Calculated properties

The (010) surface of La3Bi7 (space group Cmmm) (13.1 Å film) was studied in DFT (LDA), where its calculated energy band gap equals 0.0 eV. Within rev-vdW-DF2, the (100) face of palladium zinc silicide (Pd₆ZnSi) (space group I4/mmm, no. 139) (6.1 Å film) is found to have a calculated energy band gap of 0.0 eV. Within HSE03, the (110) surface of AgCu3 (space group P4/mmm) (11.4 Å film) is found to have a calculated energy band gap of 0.0 eV. The (110) surface of Sr2CaIn2As4 (space group C2/m) (8.1 Å film) was studied in WC (remark: doubtful: the gap is so narrow that the bands may be crossed or inverted), where its calculated energy band gap equals 0.1 eV. Within hybrid DFT (HSE06), a (010) film of titanium vanadium oxide (TiVO₄) (about 8 Å thick ({100} on the underlying tetragonal axes), with Se for the outermost O) (remark: doubtful) is found to have a calculated energy band gap of 1.7 eV. cadmium hafnium tin oxide (Cd₄HfSn₃O₁₂) (space group P1̄, no. 2) was studied in hybrid DFT (HSE06), where its calculated energy band gap equals 3.1 eV. Within hybrid DFT (HSE06), the (001) face of barium titanium sulfide (BaTiS₄) (space group C2/c, no. 15) (13.9 Å film) is found to have a calculated energy band gap of 2.3 eV. platinum aluminum silicide (PtAl₄Si) (space group R3̄m, no. 166) was studied in optB88-vdW, where its calculated energy band gap equals 0.0 eV. calcium silver fluoride (CaAgF₃) (space group R3c, no. 161) was studied in DFT-PBEsol, where its calculated energy band gap equals 2.2 eV. rubidium copper manganese telluride (RbCuMnTe₂) (space group F222, no. 22) was studied in DFT (r2SCAN), where its calculated energy band gap equals 0.8 eV. Within rev-vdW-DF2, ordered TaW₀.₈Mo₀.₂ (101) (space group P4/mmm, no. 123) (12.6 Å film) is found to have a calculated energy band gap of 0.0 eV. intermetallic V₅Cr (100) (space group Cmmm, no. 65) (6.2 Å film) was studied in hybrid DFT (HSE06), where its calculated energy band gap equals 0.0 eV.